crystal & space group & functional & minimum Zr–Au interatomic distance [Å] & shortest Mg–Mg bond length [Å] \\
\hline
MgZrAu & P63/mmc & r²SCAN & 2.78 & 2.94 \\